First-principles data

Al4NiZn3 (space group P4/mmm, tetragonal); r2SCAN+rVV10; E_f: -0.11 eV atom⁻¹
ScYIr4 (space group F-43m); DFT-r2SCAN; E_f: -0.84 eV atom⁻¹
TaNb2Mn3Co3Ga3 (space group Imm2, orthorhombic); MACE-MPA-0 (machine-learned potential); E_f: -0.25 eV atom⁻¹
ordered HgSe0.8Te0.2 (space group R3m, rhombohedral); BEEF-vdW; E_f: -0.07 eV atom⁻¹
PbTe3 (space group P4/mmm, tetragonal); SCAN; E_f: -0.16 eV atom⁻¹
ZnAl2SnO6 (space group P-3m1); r2SCAN+D3(BJ); E_f: -2.35 eV atom⁻¹
SrBaCu2As2 (space group P-3m1, trigonal); DFT-PBEsol; E_f: -0.79 eV atom⁻¹
ZnSiS3 (space group R-3); rVV10; E_f: -0.63 eV atom⁻¹
LaAu2GeSi (space group I4mm, tetragonal); SevenNet-l3i5 (machine-learned potential); E_f: -0.63 eV atom⁻¹
Cs2AgTlF6 (space group Fm-3m, cubic); DFT-r2SCAN; E_f: -2.32 eV atom⁻¹
Ca2N2Cl (space group C2/c, monoclinic); SG4 (remark: doubtful: it includes the strain energy of another functional's geometry); E_f: -1.20 eV atom⁻¹
NKN (space group R3m, rhombohedral); r2SCAN+D3(BJ)-ATM; E_f: -2.77 eV atom⁻¹
SrYSi (space group I4/mmm); DFT-PBEsol; E_f: -0.47 eV atom⁻¹
InGaPBi (space group P222_1, orthorhombic); DFT (LDA); E_f: -0.04 eV atom⁻¹
CaSnS2 (space group P4/mmm, tetragonal); DFT (LDA); E_f: -1.55 eV atom⁻¹
Ta2WB6 (space group R-3m); rMS-RPBEl; E_f: -0.43 eV atom⁻¹
magnesium tin nitride (space group R3m, rhombohedral); PET-OMat-S (machine-learned potential); E_f: -0.29 eV atom⁻¹
Ag2MnGeS4 (space group I-4, tetragonal); DFT-PBEsol; E_f: -0.33 eV atom⁻¹
LiTaIrGa (space group F-43m); DFT (LDA); E_f: -0.60 eV atom⁻¹
Rb2SnF2Cl4 (space group C2/m, monoclinic); BEEF-vdW; E_f: -2.05 eV atom⁻¹
Ba2HgAuAs2 (space group P-6m2, hexagonal); OFR2; E_f: -0.85 eV atom⁻¹
ZrSn5O3 (space group P31m, trigonal); vdW-DF2; E_f: -1.13 eV atom⁻¹
Ta2Ni4Al3Ga3 (space group I4/mmm, tetragonal); r2SCAN+rVV10; E_f: -0.44 eV atom⁻¹
Ti2AuNiAl2 (space group P-6m2, hexagonal); DFT-PBEsol; E_f: -0.50 eV atom⁻¹
TiSn2S6 (space group P-31m, trigonal); HSE06+D3(BJ); E_f: -0.86 eV atom⁻¹
Hf2TiIr9 (space group P-3m1, trigonal); DFT-r2SCAN; E_f: -0.85 eV atom⁻¹
Cd2MgS2Te (space group Imm2, orthorhombic); DFT-PBEsol; E_f: -0.73 eV atom⁻¹
SiGe3N4O2 (space group P1, triclinic); MS1; E_f: -0.89 eV atom⁻¹
YTiBr6 (space group R3, rhombohedral); DFT-r2SCAN (remark: doubtful: it includes the strain energy of another functional's geometry); E_f: -1.91 eV atom⁻¹
MoPt8 (space group I4/mmm); DFT-HSE06; E_f: -0.22 eV atom⁻¹
YW2Si2C (space group P4/mmm, tetragonal); optB88-vdW (remark: doubtful: it includes the strain energy of another functional's geometry); E_f: -0.34 eV atom⁻¹
CaSc2HfO6 (space group R-3, rhombohedral); TM; E_f: -3.47 eV atom⁻¹